α-cristobalite SiO$_2$(101) at a single-silanol coverage of 4.9 groups/nm², etch step (*O)3HfF + HF(g) + H2O(g) → (*O)2HfF2···*OH + H2O(g) (HF adding across the Hf-O back bond, with H2O as the proton's relay; Hf in place of the reacting Si atom), computational cell spanning 1.63 nm² in the surface plane by r2SCAN+rVV10 (remark: this method missed its lab check on barriers; no saddle was found) → E$_a$ from the start of the path 0.00 eV
hydrogen-terminated Si(111) surface, reaction SiH4(g) + H* → SiH3* + H2(g) (exchange with a surface group; the molecule's Si atom gives one of its own H atoms to the leaving group, and takes the surface's) at a surface Si atom, cell cross-section 1.15 nm² parallel to the surface by ωB97M-V//r2SCAN+rVV10 (remark: not checked against measurements) → activation energy from the adsorbed state 2.52 eV, TS energy vs. separated reactants 2.34 eV, reverse reaction barrier relative to the adsorbed product state 2.51 eV, effective energy barrier including the desorption step (largest climb from any state to any later state) 2.52 eV